formula & system & method & remark & energy relative to the mean of the two neighbouring charge states (positive if this form is never stable, counting only the hydride at -1) [eV] \\
\hline
a-In-Zn-O (cation ratio In:Zn = 1:2) & interstitial H (charge 0; as H on metal; nearest metals Zn at 1.8 Å, Zn at 1.8 Å, In at 3.0 Å, In at 3.1 Å and Zn at 3.2 Å) & HSE06 & not checked against measurements; a learned potential made the glass; the structure isn't a minimum in HSE06 & 2.28 \\